Calculated properties

clean Ni(111), ordered monolayer of the thiol C10H5F17S (R-SH → RS* + ½ H2, R = 1H,1H,2H,2H-perfluorodecyl), coverage 2.75 molecules nm⁻², 1 per surface cell | rev-vdW-DF2 | number of gauche defects in the tails: 0 per cell | average number of molecule–surface bonds: 3 per molecule | mean bonding distance between sulfur in the molecule and nickel in the surface: 2.25 Å
clean Ru(10-10), ordered monolayer of the thiol C4H10S (R-SH → RS* + ½ H2, R = butyl), coverage 3.49 molecules nm⁻², 2 per surface cell | rev-vdW-DF2 | number of gauche defects in the tails: 0 per cell | average number of molecule–surface bonds: 3 per molecule | mean bonding distance between sulfur in the molecule and ruthenium in the surface: 2.42 Å
bare NiAl(110), ordered monolayer of the thiol C12H23F3S (R-SH → RS* + ½ H2, R = 12,12,12-trifluorododecyl), 2.89 molecules per nm², 1 per cell | rev-vdW-DF2 | number of gauche defects in the tails: 0 per cell | average number of molecule–surface bonds: 2 per molecule | S–Ni adsorption bond length (S of the molecule, Ni of the surface): 2.28 Å | S–Al adsorption bond length (S of the molecule, Al of the surface): 2.37 Å
clean Ir(111), ordered monolayer of the phosphonic acid C10H6F17O3P (R-PO(OH)2 → RPO3H* + ½ H2, R = 1H,1H,2H,2H-perfluorodecyl), coverage 3.14 molecules nm⁻², 2 per surface cell | rev-vdW-DF2 | number of gauche defects in the tails: 0 per cell | average number of molecule–surface bonds: 2 per molecule | mean bonding distance between oxygen in the molecule and iridium in the surface: 2.16 Å
clean Re(0001), ordered monolayer of the amine C18H39N (R-NH2 → RNH2*, R = octadecyl), coverage 4.36 molecules nm⁻², 2 per surface cell | rev-vdW-DF2 | number of gauche defects in the tails: 0 per cell | average number of molecule–surface bonds: 1 per molecule | mean bonding distance between nitrogen in the molecule and rhenium in the surface: 2.33 Å
rutile SnO2, clean (110) surface, ordered monolayer of the carboxylic acid C12H22O2 (R-COOH → RCOO* + H*, R = undec-10-enyl, H* on a surface anion), coverage 2.33 molecules nm⁻², 1 per surface cell | rev-vdW-DF2 (remark: sensitive to the slab's thickness) | number of gauche defects in the tails: 0 per cell | average number of molecule–surface bonds: 2 per molecule | mean bonding distance between oxygen in the molecule and tin in the surface: 2.17 Å
clean GaN(10-10) surface, ordered monolayer of the carboxylic acid C12H22O2 (R-COOH → RCOO* + H*, R = undec-10-enyl, H* on a surface anion), coverage 4.06 molecules nm⁻², 2 per surface cell | rev-vdW-DF2 | number of gauche defects in the tails: 0 per cell | average number of molecule–surface bonds: 1.5 per molecule | mean bonding distance between oxygen in the molecule and gallium in the surface: 1.95 Å
clean Ta(110), ordered monolayer of the alcohol C18H38O (R-OH → RO* + ½ H2, R = octadecyl), coverage 3.72 molecules nm⁻², 2 per surface cell | rev-vdW-DF2 | number of gauche defects in the tails: 0 per cell | average number of molecule–surface bonds: 3 per molecule | mean bonding distance between oxygen in the molecule and tantalum in the surface: 2.23 Å
bare tetragonal SrTiO3(001), TiO2-ended, ordered monolayer of the alcohol C8H18O (R-OH → RO* + H*, R = octyl, H* on a surface anion), coverage 4.95 molecules nm⁻², 3 per surface cell | rev-vdW-DF2 | number of gauche defects in the tails: 0 per cell | average number of molecule–surface bonds: 1 per molecule | mean bonding distance between oxygen in the molecule and titanium in the surface: 1.84 Å